interstitial K in amorphous TeO<sub>2</sub>, charge +1, Fermi level at mid-gap, mean over cells' lowest sites
functional: r2SCAN+rVV10 on r2SCAN geometries
remark: not checked against measurements; a learned potential made the glass
solution energy with bulk potassium as the reference state: -2.57 eV
E<sub>sol</sub> vs. isolated K atom: -3.49 eV

extra Sn atom in porous organosilicate glass (SiCOH) with two methyl groups to three Si, charge 0, mean over cells' lowest sites
functional: DD-PBE0 on r2SCAN geometries
remark: not checked against measurements; the glass is a bond-switching model
E<sub>sol</sub> vs. isolated Sn atom: -0.65 eV

NiSi<sub>2</sub> [Fm-3m], iridium substituting for nickel, rich limits set by the pure elements or spontaneous vacancies, ignoring other compounds
functional: PBEsol on r2SCAN geometries
remark: not checked against measurements
Ir impurity formation energy in the Ni-rich limit, referenced to bulk Ir: -0.55 eV
Ir impurity formation energy in the Si-rich limit, referenced to bulk Ir: -1.90 eV

Ni<sub>3</sub>Al [Pm-3m], phosphorus interstitial defect, most stable site, P next to 6 Ni, P taken from P2 gas
functional: PBEsol on rescaled r2SCAN geometries
remark: not checked against measurements; run without spin, though r2SCAN would give the crystal moments
E<sub>sol</sub> (no ZPE): -1.03 eV
ZPE-corrected solution energy (ZPE from r2SCAN): -0.97 eV

TiTaN<sub>2</sub> [I4<sub>1</sub>/amd], silver substituting for tantalum, an ordered alloy
functional: optB86b-vdW on r2SCAN geometries
remark: not checked against measurements
Ag impurity formation energy, referenced to bulk Ag and bulk Ta: 4.53 eV

NbAl<sub>3</sub> [I4/mmm], cadmium substituting for niobium
functional: optB86b-vdW on r2SCAN geometries
remark: not checked against measurements
Cd impurity formation energy, referenced to bulk Cd and bulk Nb: 3.34 eV

interstitial Ti in amorphous Si<sub>2</sub>N<sub>2</sub>O, charge +2, Fermi level at mid-gap, mean over cells' lowest sites
functional: PBEsol on r2SCAN geometries
remark: not checked against measurements; a learned potential made the glass; the guest binds to a flaw of the glass in some cells; this method may prefer other sites
solution energy with bulk titanium as the reference state: 0.44 eV
E<sub>sol</sub> vs. isolated Ti atom: -5.38 eV

NbSi2 [P6222], Zr on Si's site, rich limits set by the pure elements or spontaneous vacancies, ignoring other compounds
functional: PBEsol on r2SCAN geometries
remark: not checked against measurements
Zr impurity formation energy in the Nb-rich limit, referenced to bulk Zr: 1.06 eV
Zr impurity formation energy in the Si-rich limit, referenced to bulk Zr: 2.05 eV

Ta<sub>4</sub>N<sub>3</sub> [I4/mmm], silicon substituting for nitrogen, vacancy-ordered rock-salt structure, the lowest of the inequivalent sites
functional: optB86b-vdW on r2SCAN geometries
remark: not checked against measurements
E<sub>sol</sub>(Si) vs. bulk Si and N<sub>2</sub>: 5.61 eV

interstitial Ir in densified vitreous SiO<sub>2</sub>, charge 0, mean over cells' lowest sites
functional: DD-PBE0 on r2SCAN geometries
remark: not checked against measurements; the glass is a bond-switching model
E<sub>sol</sub> vs. isolated Ir atom: -1.48 eV

interstitial Ni in organosilicate glass (SiCOH) where methyl groups number one-third of the Si atoms, charge +1, Fermi level at mid-gap, mean over cells' lowest sites
functional: DD-PBE0 on r2SCAN geometries
remark: not checked against measurements; the glass is a bond-switching model
E<sub>sol</sub> vs. isolated Ni atom: -1.80 eV

HfC [Fm-3m], platinum interstitial defect
functional: r2SCAN meta-GGA
remark: not checked against measurements; it pushes an atom of C off its site
E<sub>sol</sub>(Pt) vs. bulk Pt: 7.04 eV

NbN [P-6m2], gallium substituting for niobium
functional: r2SCAN meta-GGA
remark: not checked against measurements
Ga impurity formation energy, referenced to bulk Ga and bulk Nb: 4.36 eV

IrSi [Pnma], Ar trapped at a vacancy of Ir, Ar next to 1 Ir and 5 Si, host Si displaced off the lattice sites, including the vacancy's formation, Ar taken from Ar gas, removed Ir referred to the pure element
functional: RPBE on rescaled r2SCAN geometries
remark: not checked against measurements
E<sub>sol</sub> (no ZPE): 7.71 eV
ZPE-corrected solution energy (ZPE from r2SCAN): 7.76 eV

an extra P atom in amorphous Ru80P20, relaxed from the largest voids, mean over sites
functional: r2SCAN meta-GGA
remark: not checked against measurements; a learned potential made the glass
solution energy with bulk phosphorus as the reference state: -0.72 eV

OsAl [Pm-3m], calcium substituting for osmium
functional: RPBE on r2SCAN geometries
remark: not checked against measurements
Ca impurity formation energy, referenced to bulk Ca and bulk Os: 2.31 eV

NbB<sub>2</sub> [P6/mmm], magnesium substituting for niobium
functional: r2SCAN meta-GGA
remark: not checked against measurements; the ideal crystal is unstable in this method
Mg impurity formation energy, referenced to bulk Mg and bulk Nb: 0.83 eV

TaN [P-6m2], cadmium substituting for tantalum
functional: optB86b-vdW on r2SCAN geometries
remark: not checked against measurements; a structure wasn't relaxed in its final electronic state
Cd impurity formation energy, referenced to bulk Cd and bulk Ta: 5.36 eV

interstitial Ni in amorphous In<sub>2</sub>O<sub>3</sub>, charge +2, Fermi level at mid-gap, mean over cells' lowest sites
functional: PBEsol on r2SCAN geometries
remark: not checked against measurements; a learned potential made the glass; charge or spin leaves the guest in some cells; an electronic state is unsure; this method may prefer other sites
solution energy with bulk nickel as the reference state: -1.64 eV
E<sub>sol</sub> vs. isolated Ni atom: -7.10 eV

interstitial Hf in amorphous Cu<sub>50</sub>Zr<sub>50</sub>, relaxed from the largest voids, mean over sites
functional: PBEsol on r2SCAN geometries
remark: not checked against measurements; a learned potential made the glass
solution energy with bulk hafnium as the reference state: 0.77 eV

WSi<sub>2</sub> [I4/mmm], He trapped at a vacancy of W, He next to 10 Si and 4 W, including the vacancy's formation, He taken from He gas, removed W referred to the pure element
functional: r2SCAN meta-GGA
remark: not checked against measurements; vacancy energies converge slowly with the cell's size in this crystal
E<sub>sol</sub> (no ZPE): 4.59 eV
E<sub>sol</sub> (with ZPE): 4.70 eV

Cr interstitial in hydrogenated amorphous silicon nitride (a-SiN:H, 20 at.% H), charge +1, Fermi level at mid-gap, mean over cells' lowest sites
functional: HSE06 on r2SCAN geometries
remark: not checked against measurements; the glass is a bond-switching model; the guest binds to a flaw of the glass in some cells
E<sub>sol</sub> vs. isolated Cr atom: -1.75 eV

Ru [P6<sub>3</sub>/mmc], substitutional yttrium
functional: PBEsol on r2SCAN geometries
remark: not checked against measurements
E<sub>sol</sub>(Y) vs. bulk Y: 1.40 eV

TiB<sub>2</sub> [P6/mmm], F trapped at a vacancy of Ti, F next to 1 B, including the vacancy's formation, F taken from HF with release of H2, removed Ti referred to the pure element
functional: r2SCAN+rVV10 on rescaled r2SCAN geometries
remark: not checked against measurements
E<sub>sol</sub> (no ZPE): 8.69 eV
ZPE-corrected solution energy (ZPE from r2SCAN): 8.65 eV